First-principles data

gaseous Ag(PF3), name: (trifluorophosphine)silver by ωB97M-V//ωB97X-D3(BJ) -> energy of the optimised cation relative to the vertically ionised molecule -0.54 eV, energy of the relaxed anion relative to the anion at the neutral geometry -0.30 eV
gaseous SeHI, name: hydridoiodoselenium by ωB97M-V//ωB97X-D3(BJ) -> energy of the optimised cation relative to the vertically ionised molecule -0.05 eV, energy of the relaxed anion relative to the anion at the neutral geometry -1.10 eV
gaseous GaMe3(OMe2), name: (dimethyl ether)trimethylgallium by ωB97M-V//ωB97X-D3(BJ) -> energy of the optimised cation relative to the vertically ionised molecule -1.11 eV
gaseous ZnCl(NiPr2), name: chloro(diisopropylamido)zinc by ωB97M-V//ωB97X-D3(BJ) -> energy of the optimised cation relative to the vertically ionised molecule -0.23 eV